crystal & space group & case & theory & result \\
\hline
Li₂PtSb & F4̄3m & - & DFT-HSE06 & density of states within about 0.2 eV of the Fermi level 0.256 states/eV per atom; mean Fermi velocity 9.765 10⁵ m/s \\
Pt3Li2 & P-3m1 & on the lattice of Pt3Ag2 & DFT-PBEsol & computed band gap 0.0 eV \\